First-principles data

| Formula | System | Functional | Remark | Result |
|---|---|---|---|---|
| amorphous In-Zn-O with In:Zn = 1:1 | O atom (neighbours Zn at 1.95 Å (which has 4 O), In at 2.07 Å (5 O), In at 2.13 Å (5 O); 3.56 Å from the defect) at an O vacancy (charge 0; the missing O was bonded to 1 In and 3 Zn; nearest metals In at 1.5 Å, Zn at 1.9 Å, Zn at 2.2 Å, Zn at 2.9 Å and Zn at 3.3 Å) | LAK with a full core hole on r2SCAN geometries | such values missed their lab check; a learned potential made the glass | shift in the O K-edge absorption threshold with respect to the same atom without the defect -0.44 eV; O K-edge XANES centroid shift (same atom, with defect minus without) -0.06 eV |
| non-crystalline In–Ga–Zn oxide with [In]:[Ga]:[Zn] = 1:1:4 | O atom (neighbours Ga at 1.86 Å (which has 4 O), Zn at 1.93 Å (4 O), In at 2.13 Å (3 O); 2.64 Å from the defect) at an O vacancy (charge 0; the missing O was bonded to 1 In and 2 Zn; nearest metals Zn at 1.6 Å, Zn at 1.7 Å, In at 1.8 Å, Zn at 2.8 Å and In at 3.0 Å) | LAK with a full core hole on r2SCAN geometries | such values missed their lab check; a learned potential made the glass | shift in the O K-edge absorption threshold with respect to the same atom without the defect -0.16 eV; O K-edge XANES centroid shift (same atom, with defect minus without) -0.09 eV |
| a-InGaZnO4 (cooling rate 3 K/ps) | O atom (of a hydroxyl; neighbours Zn at 2.10 Å (which has 4 O), In at 2.17 Å (5 O), In at 2.65 Å (6 O); H at 0.974 Å; 0.97 Å from the defect) at interstitial H (charge +1; as a hydroxyl; nearest metals Ga at 2.4 Å, Zn at 2.5 Å, In at 2.6 Å, In at 3.1 Å and Zn at 3.1 Å) | r2SCAN with half a core hole | such values missed their lab check; a learned potential made the glass | shift in the O K-edge absorption threshold with respect to the same atom without the defect 1.96 eV; O K-edge XANES centroid shift (same atom, with defect minus without) 1.12 eV |
| non-crystalline In–Ga–Zn oxide with [In]:[Ga]:[Zn] = 3:2:1 | O atom (neighbours Ga at 1.84 Å (which has 4 O), Zn at 2.14 Å (6 O), In at 2.27 Å (5 O), In at 2.31 Å (6 O); 3.29 Å from the defect) at an O vacancy (charge +2; the missing O was bonded to 2 In, 1 Ga and 1 Zn; nearest metals Zn at 2.5 Å, In at 2.8 Å, Ga at 2.8 Å, In at 3.3 Å and In at 3.5 Å) | r2SCAN with a full core hole | such values missed their lab check; a learned potential made the glass; includes a lasting rearrangement of the glass | shift in the O K-edge absorption threshold with respect to the same atom without the defect -0.12 eV; O K-edge XANES centroid shift (same atom, with defect minus without) 0.10 eV |
| amorphous Ga-Zn-O with Ga:Zn = 5:1 | O atom (neighbours Ga at 1.83 Å (which has 4 O), Ga at 1.89 Å (5 O), Ga at 1.93 Å (3 O); 3.0 Å from the defect) at an O vacancy (charge 0; the missing O was bonded to 3 Ga; nearest metals Ga at 1.5 Å, Ga at 1.6 Å, Ga at 2.3 Å, Ga at 3.4 Å and Ga at 3.4 Å) | r2SCAN with half a core hole | such values missed their lab check; a learned potential made the glass | shift in the O K-edge absorption threshold with respect to the same atom without the defect -0.27 eV; O K-edge XANES centroid shift (same atom, with defect minus without) -0.05 eV |
| non-crystalline In–Ga–Zn oxide with [In]:[Ga]:[Zn] = 2:1:1 | O atom (neighbours Ga at 1.97 Å (which has 4 O), Ga at 1.99 Å (4 O), Zn at 2.11 Å (4 O), In at 2.30 Å (6 O); 2.21 Å from the defect) at an O vacancy (charge +2; the missing O was bonded to 1 In, 1 Ga and 1 Zn; nearest metals Ga at 2.1 Å, Zn at 2.1 Å, In at 2.3 Å, In at 3.7 Å and In at 3.8 Å) | LAK with a full core hole on r2SCAN geometries | such values missed their lab check; a learned potential made the glass | shift in the O K-edge absorption threshold with respect to the same atom without the defect 0.26 eV; O K-edge XANES centroid shift (same atom, with defect minus without) -0.03 eV |
| amorphous In-Zn-O with In:Zn = 1:5 | O atom (neighbours Zn at 1.96 Å (which has 4 O), Zn at 1.98 Å (4 O), Zn at 2.13 Å (4 O), In at 2.17 Å (5 O); 2.84 Å from the defect) at an O vacancy (charge 0; the missing O was bonded to 4 Zn; nearest metals Zn at 1.7 Å, Zn at 1.9 Å, Zn at 2.1 Å, Zn at 2.8 Å and Zn at 2.9 Å) | r2SCAN with half a core hole | such values missed their lab check; a learned potential made the glass; it may ionize in a larger cell | shift in the O K-edge absorption threshold with respect to the same atom without the defect 0.33 eV; O K-edge XANES centroid shift (same atom, with defect minus without) -0.07 eV |
| amorphous Ga-Zn-O with Ga:Zn = 1:1 | O atom (of a hydroxyl; neighbours Ga at 1.90 Å (which has 5 O), Zn at 2.02 Å (4 O); H at 0.973 Å; 0.97 Å from the defect) at interstitial H (charge +1; as a hydroxyl; nearest metals Ga at 2.4 Å, Ga at 2.4 Å, Zn at 2.5 Å, Zn at 2.6 Å and Zn at 2.9 Å) | r2SCAN with half a core hole | such values missed their lab check; a learned potential made the glass | shift in the O K-edge absorption threshold with respect to the same atom without the defect 1.93 eV; O K-edge XANES centroid shift (same atom, with defect minus without) 0.97 eV |
| amorphous In-Ga-O with In:Ga = 1:5 | O atom (neighbours Ga at 1.86 Å (which has 4 O), Ga at 1.91 Å (5 O), In at 2.14 Å (6 O); 3.73 Å from the defect) at an O vacancy (charge +2; the missing O was bonded to 1 In and 2 Ga; nearest metals Ga at 2.5 Å, In at 2.7 Å, In at 3.4 Å, Ga at 3.6 Å and Ga at 3.7 Å) | r2SCAN with a full core hole | such values missed their lab check; a learned potential made the glass; includes a lasting rearrangement of the glass | shift in the O K-edge absorption threshold with respect to the same atom without the defect -0.79 eV; O K-edge XANES centroid shift (same atom, with defect minus without) 0.00 eV |
| amorphous In-Ga-O with In:Ga = 1:2 | O atom (neighbours Ga at 1.86 Å (which has 5 O), Ga at 1.93 Å (5 O), In at 2.44 Å (6 O); 2.87 Å from the defect) at an O vacancy (charge +2; the missing O was bonded to 1 In and 2 Ga; nearest metals Ga at 2.1 Å, Ga at 2.4 Å, Ga at 2.8 Å, In at 3.2 Å and Ga at 3.4 Å) | r2SCAN with half a core hole | such values missed their lab check; a learned potential made the glass; includes a lasting rearrangement of the glass | shift in the O K-edge absorption threshold with respect to the same atom without the defect -0.67 eV; O K-edge XANES centroid shift (same atom, with defect minus without) -0.34 eV |
| amorphous Ga-Zn-O with Ga:Zn = 1:5 | O atom (of those within 4 Å) whose 1s level changes most at an O vacancy (charge 0) | r2SCAN with a full core hole | such values missed their lab check; a learned potential made the glass; some sites include a lasting rearrangement of the glass | shift in the O K-edge onset energy relative to the same atom in the defect-free structure, highest value among 28 sites -0.05 eV; 1σ(ΔE_onset) for O K-edge absorption over 28 sites 0.17 eV; O K-edge onset shift relative to the same atom without the defect, averaged over the 8 sites bonded to 1 Ga and 2 Zn -0.34 eV; O K-edge onset shift relative to the same atom without the defect, averaged over the 6 sites bonded to 1 Ga and 3 Zn -0.34 eV; average defect-induced shift in the absorption onset of the O K edge, same atom with and without the defect, for the 3 absorbing sites bonded to 3 Zn -0.31 eV; average defect-induced shift in the absorption onset of the O K edge, same atom with and without the defect, for the 9 absorbing sites bonded to 4 Zn -0.20 eV |
| amorphous In-Zn-O with In:Zn = 1:2 | O atom (neighbours Zn at 2.00 Å (which has 3 O), Zn at 2.02 Å (4 O), In at 2.11 Å (4 O), In at 2.31 Å (6 O); 2.66 Å from the defect) at an O vacancy (charge 0; the missing O was bonded to 2 In and 2 Zn; nearest metals In at 1.8 Å, Zn at 1.8 Å, Zn at 2.5 Å, In at 2.7 Å and Zn at 3.1 Å) | r2SCAN with a full core hole | such values missed their lab check; a learned potential made the glass | shift in the O K-edge absorption threshold with respect to the same atom without the defect -0.42 eV; O K-edge XANES centroid shift (same atom, with defect minus without) -0.20 eV |